r2SCAN meta-GGA run on Cr-Rh compound CrRh4, thin (110)-oriented layer, about 13 Å thick ({210} on the underlying cubic axes), with Ir for the outermost Rh (remark: doubtful) finished: density of states N(E) averaged over approximately E_F ± 0.2 eV = 1.187 states/eV per atom, spin polarization near the Fermi level = 15.32 %, max. atomic spin moment m_s = 2.811 μB
GGA-PBEsol run on YPt2Ge (yttrium platinum germanide) [P6_3/mmc, No. 194], (10-10) surface plane, 15.0 Å film (remark: doubtful) finished: density of states N(E) averaged over approximately E_F ± 0.2 eV = 0.397 states/eV per atom
DFT-LDA run on Pd-Pb compound PdPb2 [I4/mcm, No. 140] finished: density of states N(E) averaged over approximately E_F ± 0.2 eV = 0.503 states/eV per atom
GGA-PBEsol run on Mg-Y-Pd-Al compound Mg2YPd4Al [R-3m, No. 166], (10-10) surface plane, 3.9 Å film (remark: doubtful) finished: density of states N(E) averaged over approximately E_F ± 0.2 eV = 0.439 states/eV per atom